First-principles data

Compound & Space group & System & Method & Remark & Result \\
\hline
NbAg3 & Fm-3m & - & RPA@r²SCAN & - & energy of mixing from Nb and Ag in the Im-3m structure 325.3 meV/atom \\
L21 GaNi$_{2}$V & - & (110) surface plane, 6.1 Å film & DFT (r2SCAN) & - & surface energy 2.03 J/m² \\
Rh$_{3}$Ti$_{2}$ & - & slab cut parallel to the (001) plane, about 8 Å thick, with Ir for the outermost Rh & DFT-PBEsol & - & density of states within about 0.2 eV of the Fermi level 0.955 states/eV per atom \\
YZr2Ga & - & (110) film, about 8 Å thick (on the ordered crystal's own axes), with Ta for the outermost Zr & MS-PBEl & - & work function 3.29 eV \\
Pt$_{2}$CoFe$_{5}$ & I4/mmm & neutral point defect V$_{Co}$, 32-atom cell & DFT (r2SCAN) & - & density of states within about 0.4 eV of the Fermi level 0.788 states/eV per atom; spin polarisation near the Fermi level -66.57 %; net spin moment of the cell 66.92 μB; largest spin moment on one atom 3.025 μB \\
Pd$_{9}$TaMg$_{2}$ & P4/mmm & neutral point defect V$_{Pd}$ (site 2 of 4), 24-atom cell & DFT-PBEsol & - & density of states within about 0.4 eV of the Fermi level 0.630 states/eV per atom \\
Pt$_{3}$ScLa$_{2}$Si$_{4}$ & P$\bar{4}$m2 & neutral point defect Pt$_{i}$, 30-atom cell, from the pure elements & MACE-MPA-0 (machine-learned potential) & - & formation energy 0.92 eV \\
SnNiMn & P6$_{3}$/mmc & (10$\bar{1}$0) surface plane, 11.2 Å film & MACE-MPA-0 (machine-learned potential) & - & surface energy 1.32 J/m² \\
Fe$_{3}$MnNb$_{4}$ & Im$\bar{3}$m & - & hybrid DFT (HSE06) & - & density of states within about 0.4 eV of the Fermi level 0.587 states/eV per atom; spin polarisation near the Fermi level 21.53 %; largest spin moment on one atom 3.045 μB \\
Ni$_{3}$PtCr & C2/m & - & MACE-MPA-0 (machine-learned potential) & - & volume 12.1 Å³ per atom \\
Mg5SSe4 & Immm & (010) surface, 10.8 Å film & DFT-PBEsol & - & surface energy 0.41 J/m² \\
VRb$_{2}$Cl$_{3}$F & Immm & - & hybrid DFT (HSE06) & not the ground state & computed band gap 3.23 eV \\
A15 PdV$_{3}$ & Pm$\bar{3}$n & point defect Ti$_{V}$, 1 in 24 & DFT (r2SCAN) & - & lattice constant a 4.791 Å; mean distance from the doped site to its 14 nearest neighbours 2.809 Å; change in volume per atom 0.634 % \\
CaBaSi & Pnma & (010) surface plane, 7.5 Å film & DFT (r2SCAN) & - & surface energy 0.74 J/m² \\
Al$_{3}$Ga$_{4}$InN$_{8}$ & Pm & neutral point defect Ga$_{In}$, 64-atom cell & DFT (r2SCAN) & - & computed widest gap near the Fermi level 2.531 eV; computed gap between filled and empty levels 2.531 eV \\
ScNbCo2Sb2 & Pmn21 & - & GW (G0W0 from r²SCAN) & - & computed smallest direct gap 1.350 eV \\
KTaO$_{3}$ (potassium tantalate) & R$\bar{3}$ & (11$\bar{2}$0) surface plane, 8.1 Å film & DFT-PBEsol & - & surface energy 0.58 J/m² \\
Mo$_{3}$Ti & Immm & (010) surface plane, 8.8 Å film & DFT-PBEsol & - & surface energy 2.88 J/m² \\
BiTeS$_{2}$O & P4/nmm & - & MACE-MPA-0 (machine-learned potential) & - & bulk modulus 52 GPa \\
CaSr$_{2}$BaSe$_{4}$ & P2/m & neutral point defect V$_{Se}$ (next to 2 Ba, 1 Ca and 3 Sr), 32-atom cell & GAM & - & net spin moment of the cell 0.010 μB; largest spin moment on one atom 0.000 μB \\
Ti$_{3}$CN$_{2}$ & P4/nmm & (100) surface plane, 9.0 Å film & HSE12s & - & computed band gap 0.00 eV \\
AlGa$_{2}$In$_{3}$As$_{6}$ & P1 & - & hybrid DFT (HSE06) & - & computed widest gap near the Fermi level 0.902 eV; computed gap between filled and empty levels 0.902 eV \\
Zn$_{4}$Pt$_{5}$Sc & P4/mmm & (101) surface plane, 11.4 Å film & DFT (r2SCAN) & - & density of states within about 0.2 eV of the Fermi level 0.286 states/eV per atom \\
InAlCl6 & C2 & sheet, 1 layer & HISS & - & computed smallest direct gap 6.206 eV \\